Computed values

According to PET-OMat-S (machine-learned potential), In3Al2As2Sb3 (Imm2) has an E$_{form}$ of -0.2 eV per atom.
At the MACE-MPA-0 (machine-learned potential) level, potassium strontium phosphide (K$_5$Sr$_2$P$_3$) (Fmmm) shows an E$_{form}$ of -0.5 eV per atom.
At the SevenNet-l3i5 (machine-learned potential) level, lithium iron arsenide (LiFeAs) (P4/nmm) shows an E$_{form}$ of -0.5 eV per atom.
According to LDA, SrPd2AsSb (I4mm) (remark: doubtful: it includes the strain energy of another functional's geometry) has an E$_{form}$ of -0.8 eV per atom.
According to MACE-MPA-0 (machine-learned potential), Pt$_3$Se$_2$Te$_4$ (C2/m) (C2/m ordering, 39% unlike pairs) (remark: doubtful: it includes the strain energy of another functional's geometry) has an E$_{form}$ of -0.4 eV per atom.
Experimentally, HgTe (F-43m) has a formation enthalpy of -32.2 kJ/mol (cubic, 298 K). According to PET-MAD-S 1.6 (machine-learned potential), zinc blende HgTe has an E$_{form}$ of -0.2 eV per atom.
Experiment gives ZrN (Fm-3m) a formation enthalpy of -365.3 kJ/mol (fcc metal lattice, 298 K). At the LDA level, rock-salt ZrN (Fm-3m) shows an E$_{form}$ of -2.2 eV per atom.
At the PBEsol level, LaAg$_2$PS$_4$ (C2/m) shows an E$_{form}$ of -0.6 eV per atom.
At the SevenNet-0 (machine-learned potential) level, lithium calcium aluminum fluoride (LiCaAlF$_6$) (P$\bar{3}$1c) shows an E$_{form}$ of -3.6 eV per atom.
At the PBE level, lithium strontium tantalum sulfide (Li$_2$SrTa$_2$S$_7$) (I4/mmm) shows an E$_{form}$ of -1.1 eV per atom.
According to SevenNet-l3i5 (machine-learned potential), ordered HTa$_{0.5}$Nb$_{0.5}$O$_3$ (R$\bar{3}$) has an E$_{form}$ of -1.9 eV per atom.
According to LDA, ordered MgGe$_{0.5}$Si$_{0.5}$O$_3$ (R3) (remark: doubtful: it includes the strain energy of another functional's geometry) has an E$_{form}$ of -2.9 eV per atom.
According to PET-OMAD-S (machine-learned potential), PbCsClBr$_2$ (P4/mmm) has an E$_{form}$ of -1.4 eV per atom.
At the LDA level, hafnium titanium oxide (HfTi$_2$O$_6$) (C2) (remark: doubtful: it includes the strain energy of another functional's geometry) shows an E$_{form}$ of -3.2 eV per atom.
According to PBEsol, the Mn-Os-Sn compound MnOsSn (P6$_3$/mmc) has an E$_{form}$ of 0.4 eV per atom.
At the LAK level, titanium tantalum nitride (TiTaN$_2$) (P4/mmm) (remark: doubtful: it includes the strain energy of another functional's geometry) shows an E$_{form}$ of -1.3 eV per atom.
According to PBE+U, EuTiCo11 (Imm2) has an E$_{form}$ of 0.0 eV per atom.
According to SevenNet-l3i5 (machine-learned potential), the Mo-Fe compound MoFe (R$\bar{3}$m) (remark: not the ground state) has an E$_{form}$ of 0.2 eV per atom.
At the PBE level, LiNbSe3 (R3c) shows an E$_{form}$ of -0.8 eV per atom.
At the PBEsol level, HfOTe (P3m1) (remark: doubtful: it includes the strain energy of another functional's geometry) shows an E$_{form}$ of -1.9 eV per atom.
According to r²SCAN, AgSbOSe (P3m1) (remark: doubtful: it includes the strain energy of another functional's geometry) has an E$_{form}$ of -0.2 eV per atom.
At the vdW-DF-C09 level, bismuth ruthenium aluminum oxide (Bi$_2$RuAlO$_6$) (R$\bar{3}$) (remark: doubtful: it includes the strain energy of another functional's geometry) shows an E$_{form}$ of -1.7 eV per atom.
At the MACE-MPA-0 (machine-learned potential) level, ordered Ge$_{0.75}$Sn$_{0.25}$ (P3m1) shows an E$_{form}$ of 0.0 eV per atom.
At the PET-OMAD-S (machine-learned potential) level, Ta$_6$CN$_2$ (P312) shows an E$_{form}$ of -1.0 eV per atom.